{"compound": "Hf₅MnRh₄", "space_group": "P4/mmm", "method": "GGA-PBEsol", "formation energy from the elements [eV per atom]": -0.7}
{"compound": "K₂Mg₂Si₂O₇", "space_group": "P3̄1m", "method": "GGA-PBEsol", "formation energy from the elements [eV per atom]": -2.6}